{"formula": "aluminum vanadium oxide (Al2V2O7)", "sg": "C2/c", "case": "(001) facet, 14.5 Å slab", "xc": "r2SCAN", "magnetization M [Bohr magnetons per atom]": 0.18}